Simulation summary

compound, symmetry, case, functional, remark, result
ordered WSe0.25Te1.75, #6, "2D sheet, 2L", PBE+D3(BJ), -, average nearest-neighbor distance 2.716 Å; geometric thickness (center to center of the outermost atoms) 24.37 Å; average interlayer spacing 13.57 Å
MoPAs(010) slab, #36, 17.3-Å-thick slab, PBE, -, average nearest-neighbor distance 2.385 Å; slab thickness between the outermost nuclei 16.36 Å; minimum interatomic distance 2.303 Å
Ni2WTi(110) slab, #123, 3.7-Å-thick slab, PBEsol, -, average nearest-neighbor distance 2.400 Å; slab thickness between the outermost nuclei 2.111 Å; minimum interatomic distance 2.347 Å
ordered Ta0.25Nb0.75S2(100) slab, #65, 8.5-Å-thick slab, PBEsol, -, average nearest-neighbor distance 2.352 Å; slab thickness between the outermost nuclei 8.234 Å; minimum interatomic distance 2.296 Å
lanthanum tantalate(100) slab, #119, 6.0-Å-thick slab, PBEsol, -, average nearest-neighbor distance 1.992 Å; slab thickness between the outermost nuclei 5.571 Å; minimum interatomic distance 1.843 Å
NiPtCo2Fe2(110) slab, #123, 8.2-Å-thick slab, PBE, -, average nearest-neighbor distance 2.421 Å; slab thickness between the outermost nuclei 6.427 Å; minimum interatomic distance 2.367 Å
Nb3MoO8, -, sheet, PBEsol, -, average nearest-neighbor distance 2.043 Å; geometric thickness (center to center of the outermost atoms) 2.370 Å; lattice parameter a 5.826 Å; average distance from Mo to its 6 nearest neighbors 2.042 Å; average distance from Nb to its 6 nearest neighbors 2.057 Å
SnTa2Se6, #12, "2D sheet, 2L", PBE+D3(BJ), -, average nearest-neighbor distance 2.637 Å; geometric thickness (center to center of the outermost atoms) 9.910 Å; average interlayer spacing 5.857 Å
nickel germanide, -, "(001) thin film, ~12 Å thick, outermost Ge replaced by Si", PBEsol, -, average nearest-neighbor distance 2.300 Å; geometric thickness (center to center of the outermost atoms) 9.609 Å; nearest-neighbor distance between a substituted site and the rest of the film 2.213 Å
HgCd2S2Se(010) slab, #8, 4.1-Å-thick slab, r2SCAN, -, average nearest-neighbor distance 2.487 Å; slab thickness between the outermost nuclei 2.764 Å; minimum interatomic distance 2.462 Å
ordered ZnSe0.2Te0.8(100) slab, #44, 4.2-Å-thick slab, PBEsol, -, average nearest-neighbor distance 2.484 Å; slab thickness between the outermost nuclei 2.890 Å; minimum interatomic distance 2.366 Å
GaF3, R-3c, -, PBE, doubtful, average nearest-neighbor distance 1.938 Å; average distance from Ga to its 6 nearest neighbors 1.938 Å
ordered Mg0.8Cd0.2S(100) slab, #119, 8.1-Å-thick slab, PBEsol, -, average nearest-neighbor distance 2.401 Å; slab thickness between the outermost nuclei 6.394 Å; minimum interatomic distance 2.363 Å
hexagonal FeGe, P6/mmm, "(10-10) surface, 14.3 Å film", PBE, -, average nearest-neighbor distance 2.449 Å; slab thickness between the outermost nuclei 13.00 Å; minimum interatomic distance 2.375 Å
scheelite-type hafnium germanate(001) slab, -, 5.3-Å-thick slab, PBE, -, average nearest-neighbor distance 1.847 Å; slab thickness between the outermost nuclei 4.391 Å; minimum interatomic distance 1.801 Å
BiSbSeTe2, #160, "2D sheet, layer number N = 1", PBE+D3(BJ), -, average nearest-neighbor distance 2.971 Å; geometric thickness (center to center of the outermost atoms) 7.373 Å; lattice parameter a 4.205 Å
CoRu(10-10) slab, #164, 6.9-Å-thick slab, PBE, -, average nearest-neighbor distance 2.481 Å; slab thickness between the outermost nuclei 5.290 Å; minimum interatomic distance 2.399 Å
Mg3O2Se(11-20) slab, #164, 8.3-Å-thick slab, PBE, -, average nearest-neighbor distance 2.152 Å; slab thickness between the outermost nuclei 8.124 Å; minimum interatomic distance 2.024 Å
ordered W0.5Mo0.5N(11-20) slab, #156, 5.8-Å-thick slab, PBEsol, -, average nearest-neighbor distance 1.953 Å; slab thickness between the outermost nuclei 4.639 Å; minimum interatomic distance 1.914 Å
CoCuGa3, P3m1, "(11-20) surface, 4.1 Å film", PBE, -, average nearest-neighbor distance 2.456 Å; slab thickness between the outermost nuclei 2.490 Å; minimum interatomic distance 2.421 Å
Nb2CN(10-10) slab, #164, 10.4-Å-thick slab, PBEsol, -, average nearest-neighbor distance 2.155 Å; slab thickness between the outermost nuclei 9.056 Å; minimum interatomic distance 2.106 Å
δ-Ni2Al3(0001) slab, #164, 9.7-Å-thick slab, PBEsol, -, average nearest-neighbor distance 2.403 Å; slab thickness between the outermost nuclei 8.131 Å; minimum interatomic distance 2.387 Å
GaScAlN3(110) slab, #107, 4.3-Å-thick slab, PBEsol, -, average nearest-neighbor distance 2.031 Å; slab thickness between the outermost nuclei 2.261 Å; minimum interatomic distance 1.984 Å
ordered Sc0.5Al0.5N(11-20) slab, #160, 11.5-Å-thick slab, r2SCAN, -, average nearest-neighbor distance 1.919 Å; slab thickness between the outermost nuclei 10.09 Å; minimum interatomic distance 1.812 Å
MoSeTe, #11, "2D sheet, 5L", PBE+D3(BJ), -, average nearest-neighbor distance 2.603 Å; geometric thickness (center to center of the outermost atoms) 29.89 Å; average interlayer spacing 6.543 Å
iron(III) sulfide(0001) slab, #167, 4.7-Å-thick slab, PBE, doubtful, average nearest-neighbor distance 2.143 Å; slab thickness between the outermost nuclei 2.714 Å; minimum interatomic distance 1.933 Å
MgK2Cl4(100) slab, #139, 4.9-Å-thick slab, PBEsol, -, average nearest-neighbor distance 2.617 Å; slab thickness between the outermost nuclei 3.276 Å; minimum interatomic distance 2.396 Å
MoGeSi(110) slab, #107, 9.1-Å-thick slab, LDA, -, average nearest-neighbor distance 2.542 Å; slab thickness between the outermost nuclei 7.058 Å; minimum interatomic distance 2.491 Å
NiNbSi(110) slab, #216, 6.0-Å-thick slab, PBEsol, -, average nearest-neighbor distance 2.370 Å; slab thickness between the outermost nuclei 4.093 Å; minimum interatomic distance 2.324 Å
GeP3, R-3m, "(10-11) surface, 15.4 Å film", PBEsol, -, average nearest-neighbor distance 2.285 Å; slab thickness between the outermost nuclei 12.76 Å; minimum interatomic distance 2.213 Å
TiSi, Cmmm, "(100) surface, 9.0 Å film", r2SCAN, -, average nearest-neighbor distance 2.628 Å; slab thickness between the outermost nuclei 7.360 Å; minimum interatomic distance 2.607 Å
ordered AlP0.25As0.75(010) slab, #8, 7.9-Å-thick slab, r2SCAN, -, average nearest-neighbor distance 2.380 Å; slab thickness between the outermost nuclei 6.464 Å; minimum interatomic distance 2.297 Å